DFT results

LiNi2Si (#225) by r2SCAN → B0 166 GPa